Simulation summary

## amorphous MoO3 with 4.1 OH per nm² (a model of molybdenum's native oxide), carrying the product of O-H* + Ru(acac)3 → O-Ru(acac)2* + Hacac, reaction Ru(acac)2* + H2 → RuH(acac)* + Hacac, 1.46 nm² cell
r2SCAN+rVV10 results
remark: one patch of a glass that a learned potential made; the precursor's own reaction is doubtful
zero-point energy of the transition state less that of the separated reactants: 0.13 eV

## amorphous WO3 with 4.1 OH per nm² (a model of tungsten's native oxide), reaction O-H* + Mo(MeCp)(CO)2(NO) → O-Mo(CO)2(NO)* + MeCpH (Mo(MeCp)(CO)2(NO) = dicarbonyl(methylcyclopentadienyl)(nitrosyl)molybdenum), 1.46 nm² cell
r2SCAN+rVV10 results
remark: one patch of a glass that a learned potential made
zero-point energy of the transition state less that of the separated reactants: -0.12 eV